Calculated properties

1. Ta5Fe (space group P4/mmm), (110) surface, 9.0 Å film: vdW-DF-cx density of states within about 0.2 eV of the Fermi level 1.079 states/eV per atom, spin polarisation near the Fermi level 2.80 %, largest spin moment on one atom 0.850 μB
2. WPt2Si3 (space group Pmc21): DFT (LDA) (remark: doubtful: it includes the strain energy of another functional's geometry) formation energy -0.6 eV per atom
3. LaScRhSi2 (space group I-4m2), Sn_Si center, substituted fraction x = 1/10: DFT-r2SCAN lattice constant a 4.228 Å, lattice constant c 11.23 Å, mean distance from the doped site to its 5 nearest neighbours 2.767 Å, change in volume per atom 2.495 %
4. Ta2VO6 (space group P42/mnm), Zr_Ta center, substituted fraction x = 1/8: DFT-r2SCAN (remark: not the ground state) substitution energy -1.9 eV
5. hexagonal WC (space group P-6m2): DFT-PBEsol density of states within about 0.4 eV of the Fermi level 0.164 states/eV per atom
6. InCoF6 (space group R-3): OFR2 spin polarisation near the Fermi level -83.85 %, largest spin moment on one atom 3.125 μB
7. D03 Fe3Ga (space group Fm-3m), Sc substituting for Fe (next to 8 Fe), 1 in 24: DFT-r2SCAN substitution energy 0.5 eV
8. Eu2Zn4Si3Ge (space group Amm2): DFT-HSE06 (remark: doubtful: it includes the strain energy of another functional's geometry) formation energy -0.3 eV per atom